Computed values

Task: estimate the transition-state theory on r2SCAN+rVV10 result for the reaction O-H* + HfCl4 → O-HfCl3* + HCl at a full inhibitor layer of bis(dimethylamino)dimethylsilane (bound by SiMe2(NMe2)2 + H* → SiC4H12N* + C2H7N; 0.7 per nm²) on methyl-functionalized amorphous SiO2 (model of SiOCH) with 2.8 Si-CH3/nm² and 1.4 OH/nm² (lateral cell area 1.45 nm², under 10 Pa of gas) (remark: not checked against measurements; one patch of a glass that a learned potential made; the slab may have a lower form; with estimated vibrations).
Answer: common logarithm of the net per-site reaction rate in s⁻¹ at 150 °C, competition from other reactions ignored -1.9, common logarithm of the net per-site reaction rate in s⁻¹ at 250 °C, competition from other reactions ignored -1.5 and common logarithm of the net per-site reaction rate in s⁻¹ at 350 °C, competition from other reactions ignored -1.3